WO$_{2}$ adsorbed on the W (110) facet; rev-vdW-DF2; nearest-neighbor distance from adsorbate W to surface W 2.56 angstrom; nearest surface W distance from adsorbate O 1.96 angstrom; d_W–O of the adsorbed species 1.92 angstrom